{"compound": "MoWSe4", "space_group": "P-6m2", "method": "r2SCAN+rVV10", "ΔE_f [eV per atom]": -0.69}
{"compound": "SnSi3C4", "space_group": "Cm", "method": "DFT (r2SCAN)", "ΔE_f [eV per atom]": 0.81}
{"compound": "VSr2Si3", "space_group": "Fddd", "method": "DFT-PBE", "ΔE_f [eV per atom]": -0.17}
{"compound": "MoAs", "space_group": "P63/mmc", "method": "optB88-vdW", "ΔE_f [eV per atom]": -0.19}
{"compound": "Al3CoWTi", "space_group": "Amm2", "method": "SevenNet-0 (machine-learned potential)", "remark": "doubtful: it relaxed to a cell whose proportions differ from the given one's by over 8%", "ΔE_f [eV per atom]": -0.37}
{"compound": "Ge3N4", "space_group": "I-43d", "method": "TPSS", "remark": "doubtful: it includes the strain energy of another functional's geometry", "ΔE_f [eV per atom]": 0.08, "experiment": "Ge3N4 (phase not stated): formation enthalpy = -15.1 kcal/mol, or -0.0935 eV/atom (298 K)"}
{"compound": "SnIr2Mg", "space_group": "Fm-3m", "method": "DFT-PBE", "ΔE_f [eV per atom]": -0.32}
{"compound": "Cu2CeGe2", "space_group": "I4/mmm", "method": "DFT (LDA)", "ΔE_f [eV per atom]": -0.52}
{"compound": "CuCo2O2S2", "space_group": "Imma", "method": "DFT-PBEsol", "ΔE_f [eV per atom]": -0.66}
{"compound": "MgLi2SiS4", "space_group": "Pmn21", "method": "DFT-PBE", "ΔE_f [eV per atom]": -1.19}
{"compound": "Ga3AsSb2", "space_group": "I-4m2", "method": "DFT-PBEsol", "ΔE_f [eV per atom]": -0.16}
{"compound": "CaPbRu2O6", "space_group": "Imm2", "method": "MACE-MPA-0 (machine-learned potential)", "ΔE_f [eV per atom]": -1.50}
{"compound": "Ge2BiSbTe5", "space_group": "P1", "system": "P1 ordered phase, 33% dissimilar pairs", "method": "PET-MAD-S 1.6 (machine-learned potential)", "ΔE_f [eV per atom]": -0.09}
{"compound": "Hg6SeTe5", "space_group": "P-3m1", "method": "DFT-PBEsol", "ΔE_f [eV per atom]": -0.06}
{"compound": "TaSc3O7", "space_group": "Cmmm", "method": "MACE-MPA-0+D3(BJ) (machine-learned potential)", "ΔE_f [eV per atom]": -3.38}
{"compound": "Ga2S2Te", "space_group": "I41md", "method": "rev-vdW-DF2", "ΔE_f [eV per atom]": -0.63}
{"compound": "cubic TaPb2ScO6", "method": "DFT-PBE", "ΔE_f [eV per atom]": -2.35}
{"compound": "Pb3SnO4", "space_group": "I4mm", "method": "DFT (r2SCAN)", "remark": "doubtful: it includes the strain energy of another functional's geometry", "ΔE_f [eV per atom]": -1.37}
{"compound": "Hg6TeS2Se3", "space_group": "Cm", "method": "DFT (r2SCAN)", "remark": "doubtful: it includes the strain energy of another functional's geometry", "ΔE_f [eV per atom]": -0.10}
{"compound": "CoCO3", "space_group": "R-3c", "method": "PBE+U", "ΔE_f [eV per atom]": -1.68, "experiment": "formation enthalpy = -725.1 kJ/mol (298 K)"}
{"compound": "Na2CaZrO4", "space_group": "P1", "method": "MACE-MPA-0+D3(BJ) (machine-learned potential)", "ΔE_f [eV per atom]": -2.84}
{"compound": "In6N5P", "space_group": "Cm", "method": "MACE-MPA-0 (machine-learned potential)", "ΔE_f [eV per atom]": 0.06}
{"compound": "ZrHfSi4N8", "space_group": "Pm", "method": "DFT-PBEsol", "ΔE_f [eV per atom]": -1.15}
{"compound": "ZrSi3C4", "space_group": "P3m1", "method": "DFT (r2SCAN)", "remark": "doubtful: it includes the strain energy of another functional's geometry", "ΔE_f [eV per atom]": -0.18}
{"compound": "WMoN2", "space_group": "P-6m2", "method": "MACE-MPA-0 (machine-learned potential)", "ΔE_f [eV per atom]": -0.19}
{"compound": "MgHgTe2", "space_group": "Imma", "method": "DFT (r2SCAN)", "ΔE_f [eV per atom]": -0.47}
{"compound": "CdZnGe4O10", "space_group": "Amm2", "method": "MACE-MPA-0 (machine-learned potential)", "ΔE_f [eV per atom]": -1.61}
{"compound": "VGe3", "space_group": "Pm-3n", "method": "SevenNet-l3i5 (machine-learned potential)", "ΔE_f [eV per atom]": 0.21}
{"compound": "Pb2TeSe", "space_group": "Pmc21", "method": "vdW-DF-cx", "remark": "doubtful: it includes the strain energy of another functional's geometry", "ΔE_f [eV per atom]": -0.43}
{"compound": "Mg3AsH3", "space_group": "Pm-3m", "method": "DFT-PBEsol", "ΔE_f [eV per atom]": -0.05}
{"compound": "NbRu2Al", "space_group": "Fm-3m", "method": "optB88-vdW", "ΔE_f [eV per atom]": -0.65}
{"compound": "InAgS2", "space_group": "P3m1", "method": "RPBE", "ΔE_f [eV per atom]": -0.38}